Computed values

| crystal | symmetry | case | experiment | method | remark | result |
|---|---|---|---|---|---|---|
| Zr4TaN4(001) slab | I4/m | film thickness 9.2 Å | - | DFT (LDA) | - | density of states within about 0.2 eV of the Fermi level 0.381 states/eV per atom |
| NaAcPb2SeS3 | Imm2 | - | - | DFT-PBEsol | - | volume 26.7 Å³/atom |
| CsO3Cl(11-20) slab | R3m | film thickness 9.5 Å | - | r²SCAN+rVV10 | - | electron affinity 0.78 eV |
| MgLu2B6 | P6/mmm | - | - | DFT-r2SCAN | - | bulk modulus 172 GPa |
| CoSn2 | I4/mcm | Cr at the Co position (Cr_Co), 1-in-8 replacement | - | DFT-PBEsol | - | substitution energy 0.81 eV |
| Ba5Au2O8 | I4/mmm | neutral O vacancy (V_O), supercell size: 30 atoms | - | DD-r²SCANH | - | computed widest gap near the Fermi level 3.019 eV; computed gap between filled and empty levels 3.019 eV |
| Au2In | - | (101)-oriented film, slab thickness of about 9 Å | - | MS-PBEl | - | work function 4.53 eV |
| Pb2Sn2S3Se(10-10) slab | R-3m | film thickness 4.8 Å | - | DFT (LDA) | doubtful: it includes the strain energy of another functional's geometry | surface energy 0.40 J/m2 |
| Zr3Ni(110) slab | Cmcm | film thickness 12.3 Å | - | DFT-HSE06 | - | density of states within about 0.2 eV of the Fermi level 0.645 states/eV per atom |
| WAlO4 | C2/m | - | - | r²SCAN+rVV10+SOC | - | computed widest gap near the Fermi level 1.389 eV; computed gap between filled and empty levels 1.389 eV |
| RhPt2Zn | I4/mmm | - | - | HSEsol | - | computed band gap 0.00 eV |
| LaRhGa(100) slab | P4/nmm | film thickness 8.6 Å | - | r²SCAN+D3(BJ)+SOC | - | density of states within about 0.2 eV of the Fermi level 0.664 states/eV per atom |
| tetragonal YC2 | I4/mmm | - | - | SCAN+rVV10 | - | density of states within about 0.4 eV of the Fermi level 0.250 states/eV per atom |
| Cs2RhF6 | P-3m1 | - | - | SevenNet-0 (machine-learned potential) | - | volume 19.7 Å³/atom |
| In6NAs5 | P3m1 | neutral As-on-In antisite (As_In) (site 6 of 6), 36-atom simulation cell, with respect to the elemental phases | - | DFT-r2SCAN | - | defect formation energy 1.82 eV |
| Fe | P6/mmm | - | Fe (phase not stated): saturation moment per atom 2.22 μB (bulk crystalline) | PBEsol+SOC | doubtful | net moment 0.48 μB/atom |
| IrNi3B2 | - | (100)-oriented film, film thickness ~11 Å, {111}-oriented with respect to the parent cubic axes | - | DFT-r2SCAN | - | work function 5.11 eV |
| Hf2CSi(11-20) slab | P6_3/mmc | film thickness 6.5 Å | - | DFT-HSE06 | - | computed band gap 0.00 eV |
| LaRhSn2(100) slab | Cmcm | film thickness 9.0 Å | - | HSE12s | - | density of states within about 0.2 eV of the Fermi level 0.577 states/eV per atom |
| Sr2CaYMg8Pt4 | Cm | - | - | r²SCAN+SOC | doubtful: it includes the strain energy of another functional's geometry | energy of mixing from SrCaMg4Pt2 and SrYMg4Pt2 in the Amm2 structure 0.926 meV/atom |
| Ge2PtSe2Te2 | - | atomically thin sheet | - | DFT-HSE06 | - | electron affinity 4.57 eV |
| Al2B4N5P | R3 | - | - | HSE06+D3 | - | computed smallest direct gap 2.819 eV |
| purple plague (AuAl2) | Fm-3m | Si substituting for Al, 1 in 16 | - | TM | - | substitution energy 0.59 eV |
| LaPtGaN | P4/nmm | neutral Ga-on-La antisite (Ga_La), 32-atom simulation cell, with respect to the elemental phases | - | DFT-HSE06 | doubtful: it includes the strain energy of another functional's geometry | defect formation energy 4.61 eV |